Calculated properties

## Al₂SrO₄ [P2₁, No. 4], substitutional praseodymium on the strontium site, at (0.2, 0, 0.03) on Wyckoff site 2a, growth optimized to form this defect
r²SCAN with HSE06 band edges results
remark: further charges may be stable
midgap formation energy: -1.02 eV

## RbSb₂ [C2/m, No. 12], substitutional oxygen on the antimony site, 4i site at (0.43, 0, 0.18), under the growth conditions most favorable for the defect
r²SCAN+rVV10 with HSE06 band edges results
midgap formation energy: 1.32 eV

## CaSiB₂O₆ [R-3, No. 148], substitutional phosphorus on the silicon site, under the most favorable growth conditions for the defect
r²SCAN with HSE06 band edges results
midgap formation energy: 2.09 eV

## BeSiAsP [Cc, No. 9], phosphorus-on-arsenic antisite, under the most favorable growth conditions for the defect
r²SCAN with HSE06 band edges results
midgap formation energy: -0.03 eV